First-principles data

rhombohedral BiTiLa2O6 (R3), Zr(Ti), site fraction 1/4
functional: r2SCAN
total spin moment per cell: 4 Bohr magnetons
max. atomic spin moment ms: 0.111 Bohr magnetons

LaFe2Ge2 (I4/mmm), (100) surface, 8.2 Å film
functional: optB88-vdW
remark: doubtful: it includes the strain energy of another functional's geometry
specific surface energy: 1.8 J m-2

tetragonal Co3IrRu (I4mm)
functional: MACE-MPA-0 (machine-learned potential)
heat of formation: 0.1 eV atom⁻¹

β-ZrNCl
functional: r²SCAN+rVV10
me*: 0.81 m_0

hexagonal TaN (P6_3/mmc), In(Ta) (site 1 of 2), site fraction 1/16
functional: PBE
N(E) within ~0.4 eV of EF: 0.242 states/eV per atom

BaSrSbVO6 (Pm)
functional: PBEsol
average distance from Ba to its 7 nearest neighbors: 2.702 angstrom
average distance from Sr to its 7 nearest neighbors: 2.596 angstrom

(100) tetragonal LaSi2NbO8 surface (I-4m2), t_film = 6.9 Å
functional: PBEsol
specific surface energy: 0.5 J m-2

(110) tetragonal AgCo surface (P4/nmm), t_film = 3.9 Å
functional: PBEsol
N(E) within ~0.2 eV of EF: 0.906 states/eV per atom
spin polarisation of the electronic states near the Fermi level: -71.06 %
max. atomic spin moment ms: 1.871 Bohr magnetons